Computed values

Calculations on LaPt3Ga6 [P2_1/m] with r2SCAN meta-GGA yield a ρλ along the worst axis of 47.3 ×10⁻¹⁶ Ω m².
With r2SCAN meta-GGA, we obtain for Pd7Cu2 [C2/m] a ρλ along the worst axis of 12.8 ×10⁻¹⁶ Ω m² and a current spin polarisation P of 13 %.
With r2SCAN meta-GGA, we obtain for LaMgPd2P2 [P-3m1] a ρλ along the worst axis of 42.4 ×10⁻¹⁶ Ω m².
With r2SCAN meta-GGA, we obtain for Ba2Au6Ga [P-3m1] a ρλ along the worst axis of 22.5 ×10⁻¹⁶ Ω m².
With r2SCAN meta-GGA, we obtain for Nb2IrGa [Pmmm] a ρλ along the worst axis of 12.8 ×10⁻¹⁶ Ω m².
With r2SCAN meta-GGA, we obtain for CuAg7Zn4 [P-1] a ρλ along the worst axis of 12.0 ×10⁻¹⁶ Ω m².
With r2SCAN meta-GGA, we obtain for AgCu2SiS4 [I-42m] a ρλ along the worst axis of 33.5 ×10⁻¹⁶ Ω m² and a current spin polarisation P of -43 %.
With r2SCAN meta-GGA, we obtain for Pd12PtAg3 [P4/mmm] a ρλ along the worst axis of 11.4 ×10⁻¹⁶ Ω m² and a current spin polarisation P of 30 %.
With r2SCAN meta-GGA, we obtain for Mn6ZnGe6 [P6/mmm] a ρλ along the worst axis of 23.0 ×10⁻¹⁶ Ω m² and a current spin polarisation P of 36 %.
With r2SCAN meta-GGA, we obtain for Y2Zn6Ge3 [P-62m] a ρλ along the worst axis of 58.0 ×10⁻¹⁶ Ω m².
With r2SCAN meta-GGA, we obtain for SmMn6Sn6 [P6/mmm] a ρλ along the worst axis of 28.3 ×10⁻¹⁶ Ω m² and a current spin polarisation P of 34 %.
Calculations on Y2AuS [Cmcm] with r2SCAN meta-GGA yield a ρλ along the worst axis of 59.8 ×10⁻¹⁶ Ω m².
Calculations on Ca3Rh6Ge5 [Pmmn] with r2SCAN meta-GGA yield a ρλ along the worst axis of 78.5 ×10⁻¹⁶ Ω m².
With r2SCAN meta-GGA, we obtain for Pr2Zn5Sn [Cmcm] a ρλ along the worst axis of 59.4 ×10⁻¹⁶ Ω m².
Calculations on Hf2Zr3In [Pmc2_1] with r2SCAN meta-GGA yield a ρλ along the worst axis of 29.9 ×10⁻¹⁶ Ω m².
With r2SCAN meta-GGA, we obtain for La4Ag2In5 [P2/m] a ρλ along the worst axis of 31.6 ×10⁻¹⁶ Ω m² and a current spin polarisation P of -9 %.